First-principles data

* Ba2IrO6 in Fm-3m, cubic: PBEsol density of electronic states g(E) within roughly 0.2 eV on either side of the Fermi level 0.590 states/eV per atom
* K2ZnCoH6 in P-3m1, trigonal: PBEsol transverse sound velocity vt of the polycrystalline aggregate 2.598 km/s, ΘD (elastic) 367.8 K
* AgSc2AlO5 in P3m1, trigonal: r2SCAN+rVV10 average electron effective mass 0.61 mₑ
* KSmTe2 in R-3m, rhombohedral: MS-PBEl net magnetic moment μ 1.3 μB per atom
* Mg6Si2NF in Fm-3m, cubic, (111) biaxial strain, ε = -1.6%: PBEsol volume per atom 15 Å³/atom
* AgH2OCl in Pmma, orthorhombic: r²SCAN enthalpy of formation -0.8 eV per atom
* MgCd2Hg2Te5 in Imm2, +4.5% biaxial strain in the (001) plane: PBEsol strain energy 14.93 meV atom⁻¹, mean biaxial stress (tension positive) 1.524 GPa
* InCuSb in F-43m: SevenNet-0 (machine-learned potential) Hill-averaged shear modulus GH 6.71 GPa, Young's modulus E in the Hill approximation 19.41 GPa, second-order elastic constant C11 70.26 GPa, second-order elastic constant C12 53.98 GPa, second-order elastic constant C44 5.90 GPa, Voigt-Reuss-Hill Poisson ratio ν_VRH 0.446
* magnesium cyanamide in P6_3/mmc, hexagonal: HSE06+BSE binding energy of the lowest Q = 0 exciton 1.438 eV, n at 589 nm including e–h interaction 1.859
* BaSrAgBi in F-43m, cubic, (111) biaxial strain, ε = -2%: LAK volume per atom 36 Å³/atom
* NbAu2Co in P4/mmm, tetragonal: LDA (remark: doubtful: it includes the strain energy of another functional's geometry) enthalpy of formation 0.2 eV per atom
* Ba2LiIn7 in P-4m2, tetragonal: PET-OMAD-S (machine-learned potential) volume per atom 28 Å³/atom
* Sc4S3 in Cmmm, orthorhombic, (001) biaxial strain, ε = -4.5%: r²SCAN lattice parameter a 6.914 Å, cell length b 9.755 Å, lattice parameter c 3.771 Å, density 3.604 g/cc, average nearest-neighbor distance 2.465 Å, minimum distance from S to its nearest neighbors 2.439 Å
* Ag2Al in Pmmn, orthorhombic, (001)-plane biaxial strain: -1.5%, cell clamped out of plane: HSE06 density of electronic states g(E) within roughly 0.2 eV on either side of the Fermi level 0.283 states/eV per atom
* Ag2CuSn in P3m1: PBEsol (remark: doubtful) average electron speed at the Fermi level 9.272 10⁵ m/s
* MnIn2Al6 in P-62c: HSE06 net magnetic moment μ 0.4 μB per atom